DFT results

When SiGe etching by aqueous OH⁻ plus N(CH3)4⁺ (cluster GeH2(SiH3)-SiH3, Ge-Si bond broken) (3 additional explicit water molecules, 1 M preassociated etchant, direct pathway without adduct formation) is calculated with PBE0-D3(BJ)/SMD//B3LYP-D4 (remark: this method missed its lab check; ωB97M-V's barriers for Ge and SiGe are far above those from measured etch rates), the largest free energy barrier at 25 °C measured from the reactants or any preceding minimum is 112.7 kJ/mol and the log10 of the per-bond transition state theory rate in s⁻¹ at 25 °C with 1 M preformed etchant complex is -6.9.
We ran PBE0-D3(BJ)/SMD//B3LYP-D4 on the aqueous reaction of water with the GeSn model cluster GeH2(OH)-SnH3 that breaks the Ge–Sn bond (direct reaction in pure water with 3 more waters included explicitly, no intermediate adduct) (remark: this method missed its lab check) and found that its largest free energy barrier at 25 °C measured from the reactants or any preceding minimum is 115.6 kJ/mol and its log10(k_Eyring/s⁻¹) per bond at 25 °C in pure water is -7.5.
We ran ωB97M-V/SMD//B3LYP-D4 on the Si-N bond-breaking reaction in wet etching of silicon nitride by aqueous F⁻ (cluster model Si(OH)3-NHSiH3) (no further explicit waters, etchant at 1 mol/L, associative path) (remark: this method missed its lab check; with so few waters the separated reactants lie too high, so the etchant seems too reactive; ωB97M-V's Si-N barriers are far below those from measured etch rates) and found that its largest free energy barrier at 25 °C measured from the reactants or any preceding minimum is 79.8 kJ/mol, its log10 k (Eyring, per bond, k in s⁻¹, 25 °C, 1 M etchant) is -1.2 and its base-10 logarithm of the second-order rate constant per bond in L/(mol·s) from the Eyring equation at 25 °C and infinite dilution is 7.4.
When the aqueous cleavage of the Zr-O bond of Zr(OH)3-OSi(OH)3 (a cluster model of a silicate of Zr) by acid hydrolysis with H3O⁺ (3 additional explicit water molecules, 1 M etchant, hydrolysis) is calculated with ωB97M-V/C-PCM//B3LYP-D4 (remark: this method missed its lab check; the metal has fewer neighbors than in many solids, so may react far more easily than its film; the metal may hold too few waters; ωB97M-V's barriers on metals are below measured ones; forms with a further bridge, which can be much lower, were left out), the largest free energy barrier at 25 °C measured from the reactants or any preceding minimum is 85.6 kJ/mol and the log10 k (Eyring, per bond, k in s⁻¹, 25 °C, 1 M etchant) is -2.2.
We ran LC-ωPBE-D3(BJ)/SMD//B3LYP-D4 on the aqueous cleavage of the Si-N bond of Si(OH)3-N(SiH3)2 (a cluster model of silicon nitride) by OH⁻ (3 further explicit waters, etchant at 1 mol/L, associative path) (remark: this method missed its lab check; ωB97M-V's Si-N barriers are far below those from measured etch rates) and found that its largest free energy barrier at 25 °C measured from the reactants or any preceding minimum is 78.5 kJ/mol and its log10 k (Eyring, per bond, k in s⁻¹, 25 °C, 1 M etchant) is -1.0.
When the aqueous oxidation of the Ge-Ge bond of GeH2(GeH3)-GeH3 (a cluster model of germanium) by HO2⁻ (3 further explicit waters, etchant at 1 mol/L, one-step oxidation) is calculated with DLPNO-CCSD(T)/CBS//B3LYP-D4 plus ωB97M-V/SMD solvation (remark: this method missed its lab check; ωB97M-V's barriers for Ge and SiGe are far above those from measured etch rates), the largest free energy barrier at 25 °C measured from the reactants or any preceding minimum is 114.1 kJ/mol and the log10 k (Eyring, per bond, k in s⁻¹, 25 °C, 1 M etchant) is -7.2.
We ran r2SCAN-D4/SMD//B3LYP-D4 on the aqueous reaction of water with the SiO2 model cluster Si(OSiH3)2Cl-OSiH3 that breaks the Si–O bond (associative mechanism, in pure water, 3 extra water molecules treated explicitly) (remark: this method missed its lab check) and found that its largest free energy barrier at 25 °C measured from the reactants or any preceding minimum is 58.6 kJ/mol and its log10(k_Eyring/s⁻¹) per bond at 25 °C in pure water is 2.5.
We ran PBE0-D3(BJ)/SMD//B3LYP-D4 on the aqueous cleavage of the Si-O bond of Si(OSi(OH)3)F2-OSi(OH)3 (a cluster model of SiO2) by water (associative mechanism in pure water, 3 extra explicit H2O, alternative to the lowest-energy path found) (remark: this method missed its lab check) and found that its largest free energy barrier at 25 °C measured from the reactants or any preceding minimum is 44.1 kJ/mol.